DFT results

Task: estimate the HSE06 ΔSCF on r2SCAN geometries result for a Zn atom (neighbours O at 1.85, 1.90 and 2.02 Å; H at 1.66 Å; nearest metal Zn at 2.81 Å; 1.62 Å from the defect) at an O vacancy holding one H (charge -1; as H on metal; the missing O was bonded to 1 In, 1 Ga and 2 Zn; nearest metals Zn at 1.6 Å, Zn at 1.9 Å, Ga at 2.2 Å, In at 2.6 Å and Ga at 3.0 Å) in amorphous InGaZnO4 quenched at 3 K/ps (remark: not checked against measurements; a learned potential made the glass; metals trap two of the electrons, and in HSE06 such forms are almost never as stable as charge +1; without the cell's charged background, about 0.2 eV higher per unit of positive charge).
Answer: Zn 2p core-level shift (CLS) from the mean Zn binding energy in the pristine film 0.20 eV

Q: What does harmonic transition-state theory on optB88-vdW//rev-vdW-DF2 give for the elementary step MoCl5* → MoCl4* + Cl* on O-covered Mo(110) with 10.7 preadsorbed O atoms per nm² (slab area 1.12 × 10⁻¹⁴ cm² per cell) (remark: the same calculation in rev-vdW-DF2 missed its lab check on clean surfaces' barriers; it may split as it lands; a ligand has nearly left the adsorbed molecule; the layer has a lower arrangement that the search missed; the layer rearranges into a higher form than its reference, and a lower one may exist; further bonds break past the saddle)?
A: The 300 °C reverse rate constant per site at unit coverages, log10(k/s⁻¹) is -5.0.

Q: What does r2SCAN + a Boltzmann size-effect model give for Heusler Au2ScAl ((110) surface orientation, in-plane transport direction orthogonal to [1-10], no grain boundaries, purely diffuse surface scattering) (remark: not checked against measurements; its bulk resistivity comes from a calculation that missed its lab check; the phonons aren't converged; the lattice has imaginary phonons at 295 K in one or more functionals)?
A: The resistivity of a 5 nm wide square wire at 295 K is 56.2 micro-ohm cm, the resistivity of a 10 nm wide square wire at 295 K is 49.1 micro-ohm cm and the resistivity of a 20 nm wide square wire at 295 K is 45.6 micro-ohm cm.

Q: What does optB88-vdW on rev-vdW-DF2 geometries give for an ordered monolayer of the silanetriol C10H7F17O3Si (O-H* + R-Si(OH)3 → O-Si(OH)2R* + H2O, R = 1H,1H,2H,2H-perfluorodecyl) on α-cristobalite SiO2(101) surface with 4.9 single silanol groups per nm² (2.45 molecules per square nanometre, with 1 in the computational cell) (remark: this kind of calculation missed its lab check; such changes were mostly too negative; the silanes aren't cross-linked)?
A: The work function shift ΔΦ on coating (vacuum-level step, excluding band bending) is 0.88 eV.

Task: estimate the PBE0-D3(BJ) result for the gas-phase reaction SbH2(NHtBu) → SbH2(NH2) + Me2C=CH2 (remark: not checked against measurements).
Answer: ΔH_rxn at 298 K 71.1 kJ/mol and reaction entropy at a temperature of 298 K and a pressure of 1 bar 182 J/(mol K)

Task: estimate the rev-vdW-DF2 result for the reaction Co(CH3CH(CH3)NCHCNCH(CH3)CH3)(iPr-dad)* → Co(iPr-dad)* + CH3CH(CH3)NCHCNCH(CH3)CH3* on Co/Si-terminated CoSi(100) (iPr-dad: 1,4-diisopropyl-1,4-diazabutadiene) (remark: this method puts whole depositions too far uphill).
Answer: ΔE_rxn (species adsorbed separately) -0.68 eV

Task: estimate the ωB97M-V//ωB97X-D3(BJ) result for the gas-phase dissociation In(OiPr) → In + OiPr (remark: not checked against measurements).
Answer: ΔE_diss(0 K) 3.44 eV

Task: estimate the r2SCAN+rVV10 result for TaCl5 adsorbed on chlorinated rutile TiO2(110), with 2.6 terminal Cl and 2.6 bridging Cl per nm² (coverage 0.87 per nm², intact) (remark: not checked against measurements; depends on the slab's thickness).
Answer: binding energy to the surface (negative if bound) -1.07 eV

Q: What does optB88-vdW//r2SCAN+rVV10 give for the reaction [S]* + Ta(NMe2)5 → NMe2* + [S]Ta(NMe2)4 (Ta(NMe2)5 = pentakis(dimethylamido)tantalum) at a full inhibitor layer of butanethiol (bound by BuSH → C4H9* + S* + ½ H2; 2.7 per nm²) on bare W(110) (1.48 nm² cell) (remark: not checked against measurements)?
A: The apparent barrier (transition state vs. separated reactants) is 1.30 eV, the activation energy from the adsorbed state is 2.46 eV and the E(separated products) − E(separated reactants) is 2.99 eV.

Task: estimate the RPBE + harmonic transition-state theory on rescaled r2SCAN geometries and vibrations result for N diffusing interstitially in hexagonal Ru (P63/mmc) (fastest diffusion direction [001], 1 bar N2, dilute limit assumed, compound formation neglected) (remark: the same calculation in r2SCAN missed its lab check on diffusivities).
Answer: log10 P (permeability in atoms/m/s, T = 100 °C) -23.0, log10 P (permeability in atoms/m/s, T = 400 °C) -4.8 and log10 P (permeability in atoms/m/s, T = 800 °C) 3.7

Task: estimate the BEEF-vdW on rev-vdW-DF2 geometries result for an ordered monolayer of C6H6O (R-OH → RO* + ½ H2, R = phenyl) on clean copper (111) surface (4.55 molecules per square nanometre, with 2 in the computational cell) (remark: not checked against measurements).
Answer: reaction energy per molecule relative to the uncoated surface and gas-phase molecules (negative = favorable) -0.23 eV and bare-surface work function Φ0 4.99 eV

Q: What does HSE06 give for Ti on Ca's site in CaF2 (Fm-3m) (remark: less sure for a partly filled d or f shell; a charge may not be stable; the host's gap may be too narrow; this method missed its lab check)?
A: The (2-/0) thermodynamic transition level above the valence band edge is 9.33 eV and the (2-/0) thermodynamic transition level below the conduction band edge is 0.11 eV.

Task: estimate the ωB97X-D3(BJ) result for the gas-phase oxidative addition Pt(CH3)2 + H2O → PtH(CH3)2(OH).
Answer: entropy of the singlet transition state relative to the separated reactants at 298 K and 1 bar -140.8 J/(mol K) and ZPVE term in the enthalpy barrier for the singlet channel with respect to infinitely separated reactants -1.4 kJ/mol

Q: What does r2SCAN-D4/SMD//B3LYP-D4 give for HF2⁻-induced rupture of the Si–C bond of Si(CH2SiH3)F2-CH2SiH3 (a molecular model of SiC or SiCO) in aqueous media (3 additional explicit water molecules, 1 M etchant, associative mechanism) (remark: this method missed its lab check; the change with temperature is unreliable)?
A: The log10 of the per-bond transition state theory rate in s⁻¹ at 80 °C in 1 M etchant is -7.3.

Q: What does RPBE on r2SCAN geometries give for Ti diffusion by exchange with a vacancy in cubic NiAl (Pm-3m) (at an Al lattice site with a paired Al vacancy, rich limits bounded by the pure elements or by spontaneously forming vacancies, no competing compounds included) (remark: the same calculation in r2SCAN missed its lab check; an upper bound; diffusion in real samples may be far faster)?
A: The activation energy of diffusion with equilibrium vacancies, Ni-rich is 2.43 eV and the activation energy of diffusion with equilibrium vacancies, Al-rich is 3.47 eV.

Q: What does HSE06 give for Cr at the Ga position in GaN (lowest-energy structure taken separately for each charge) (remark: not checked against measurements)?
A: The formation energy change ΔE_form at the VBM for defect charge -1 and a -1.5% hydrostatic change in cell volume is 81 meV, the formation energy change ΔE_form at the VBM for defect charge -1 and a +1.5% hydrostatic change in cell volume is -81 meV, the formation energy at -2% (001) biaxial strain relative to the unstrained crystal, charge state -1, Fermi level at the valence band maximum is 146 meV, the formation energy at +2% (001) biaxial strain relative to the unstrained crystal, charge state -1, Fermi level at the valence band maximum is -333 meV, the ΔE_form (-1% strain, uniaxial stress ∥ [100], q = -1, EF at VBM, most stable orientation) is -14 meV and the ΔE_form (+1% strain, uniaxial stress ∥ [100], q = -1, EF at VBM, most stable orientation) is -73 meV.